bare p(2×2) buckled-dimer (100) surface of germanium modified by adding 3.1 HCl per square nanometer, recoil ejection of GeCl from the surface, surface-normal impulse toward the vacuum on all of GeCl, linked to the slab by 3 Ge–Ge bonds, its Ge located 2.03 Å below the uppermost atom, 1.28 nm² cell at 0 K | HSE06 on r2SCAN geometries (remark: the same calculation in r2SCAN missed its lab check on differences between elements' cohesive energies) | unrelaxed removal energy of neutral GeCl (all atoms fixed): 5.17 eV
bixbyite indium(III) oxide in Ia-3, Se<sub>O</sub>, overall spin moment 1 μB when the defect charge is +3, 0 μB when it is +2, metastable arrangement when it is +3 | DD-r2SCAN (remark: it has rearranged away from the named sites; one charge is never the lowest (negative U); the host also self-traps holes; such values missed their lab check) | vertical absorption energy for exciting a valence band electron to the defect at charge +3: 1.39 eV
In-Zn-O in the amorphous phase (In:Zn at. ratio 2:1), In atom (bonded to 5 O; 2.38 Å from the defect) at interstitial H (charge -1; as a hydroxyl; nearest metals In at 2.4 Å, In at 2.7 Å, In at 2.7 Å, In at 3.3 Å and In at 3.4 Å) | HSE06 on r2SCAN geometries (remark: such values missed their lab check, which had only other elements; a learned potential made the glass; it may ionize in a larger cell; metals trap two of the electrons, and in HSE06 such forms are almost never as stable as charge +1; the sign means little, as η is near 1) | ¹¹⁵In quadrupolar coupling constant C_Q: 269 MHz
amorphous In-Ga-Zn oxide (In:Ga:Zn = 2:1:1), Zn atom (bonded to 4 O; 3.56 Å from the defect) at an O vacancy holding one H (charge +1; as H on metal; the missing O was bonded to 1 In and 2 Ga; nearest metals Ga at 1.7 Å, Ga at 2.2 Å, In at 2.3 Å, In at 3.0 Å and Zn at 3.4 Å) | HSE06 on r2SCAN geometries (remark: such values missed their lab check; a learned potential made the glass) | C_Q(⁶⁷Zn): -30.4 MHz